[r2SCAN] Sr₃Rh₄Zn₂ (space group C2/m), (001) face, thickness t = 8.3 Å: work function φ = 2.84 eV
[PBEsol] Ga₃Al₃B₂P₈ (space group R3m), Si on the Ga site (site 2 of 3), 16.7% Si doping: theoretical energy gap between occupied and unoccupied states = 0.000 eV
[PBEsol] Zr6C5 (space group C2/m), neutral C vacancy (site 3 of 3), 33-atom cell, C-rich: formation enthalpy = 1.81 eV
[PET-MAD-S 1.6 (machine-learned potential)] PtPdTe2Se2 (space group P21/c), (010) surface, 16.3 Å film: surface formation energy = 0.28 J m⁻²
[MACE-MPA-0 (machine-learned potential)] IrGaGe2 (space group Cmcm): volume = 16.8 A^3/atom
[LDA] MgNi₄P₂ (space group R3̄m), (112̄0) face, thickness t = 9.4 Å (remark: doubtful: it includes the strain energy of another functional's geometry): surface formation energy = 1.80 J m⁻²
[PBEsol] TiNi2 (space group Fmmm): volume = 12.0 A^3/atom
[SevenNet-l3i5 (machine-learned potential)] Ca5Mg (space group P4/mmm) (remark: doubtful: it relaxed to a cell whose proportions differ from the given one's by over 8%): volume = 38.7 A^3/atom
[PBEsol] stannite-type Cu₂CdGeTe₄, Zn on the Cu site, 1/8 substitution: theoretical widest band gap in the vicinity of the Fermi level = 0.366 eV, theoretical energy gap between occupied and unoccupied states = 0.000 eV
[r2SCAN] HfZr3N2 (space group Amm2), (010) surface, 7.6 Å film: theoretical bandgap = 0.00 eV
[HSE06] PdGeSe₃ (space group C2/m), Sb on the Se site (site 1 of 3), 1/18 substitution (remark: doubtful: it includes the strain energy of another functional's geometry): substitution energy E_sub = 1.37 eV
[PBEsol] GeO2, (001) film, about 10 Å thick: unit-cell edge length a = 4.334 Å, unit-cell edge length b = 7.380 Å, mean NN distance = 1.813 Å, separation of the outermost nuclei along the surface normal = 9.496 Å